DFT results

When MoSi2(101) (I4/mmm) on top of PbTiO3(100) (P4mm) is calculated with r2SCAN+rVV10, the shortest distance across the interface is 1.71 Å and the interface dipole is 1.38 eV.

We ran r2SCAN+rVV10 on Fm-3m Ag(111) on I-42d CaGeN2(101) and found that its shortest distance across the interface is 2.21 Å and its interface dipole is 1.57 eV.

We ran r2SCAN+rVV10 on YSi2(10-10) (P6/mmm) on top of Ca3BiN(110) (Pm-3m) and found that its shortest distance across the interface is 2.95 Å and its interface dipole is 2.40 eV.

We ran r2SCAN+rVV10 on P4/nmm BaZrN2(001) on Fd-3m Si(100) and found that its shortest distance across the interface is 1.71 Å and its interface dipole is -2.67 eV.

When Pm-3m Pd3Sn(100) on Fm-3m KF(100) is calculated with r2SCAN+rVV10, the shortest distance across the interface is 2.58 Å and the interface dipole is 2.21 eV.

When P6322 BaAl2O4(0001) on Fd-3m Si(111) is calculated with r2SCAN+rVV10, the shortest distance across the interface is 1.72 Å.

When Al(110) (Fm-3m) on top of AgInTe2(110) (I-42d) is calculated with r2SCAN+rVV10, the shortest distance across the interface is 2.68 Å and the interface dipole is -0.537 eV.

When NbSb2(20-1) (C2/m) on top of SiO2(100) (I-42d) is calculated with r2SCAN+rVV10, the shortest distance across the interface is 1.96 Å.

When TbAs(100) (Fm-3m) on top of CaMg2Bi2(0001) (P-3m1) is calculated with r2SCAN+rVV10, the shortest distance across the interface is 2.63 Å and the interface dipole is 0.138 eV.

We ran r2SCAN+rVV10 on CoPt(100) (P4/mmm) on top of HfO2(100) (P42/nmc) and found that its shortest distance across the interface is 1.94 Å and its interface dipole is 1.03 eV.

We ran r2SCAN+rVV10 on P42/mnm CrO2(110) on Fm-3m CaSe(100), fit 2 and found that its shortest distance across the interface is 2.41 Å and its interface dipole is 1.31 eV.

When Sb2Te(0001) (P-3m1) on top of GaSb(111)A (F-43m) is calculated with r2SCAN+rVV10, the shortest distance across the interface is 2.71 Å.

We ran r2SCAN+rVV10 on Pm-3m BaNbO3(100) on Pnnm CaCl2(010) and found that its shortest distance across the interface is 2.49 Å and its interface dipole is -1.17 eV.

We ran r2SCAN+rVV10 on Fm-3m Co2FeGa(111) on R-3m GaGeTe(0001) and found that its shortest distance across the interface is 2.63 Å and its interface dipole is 0.123 eV.

When ThNi2(10-11) (P6/mmm) on top of CaTa4O11(11-20) (P6322) is calculated with r2SCAN+rVV10, the shortest distance across the interface is 1.95 Å and the interface dipole is -1.44 eV.

We ran r2SCAN+rVV10 on Fd-3m YPt2(100) on C2/m Ni3Sn4(100) and found that its shortest distance across the interface is 2.49 Å.